Nb2RuMo (space group P4/mmm) was studied in LDA, where its calculated band gap equals 0.00 eV.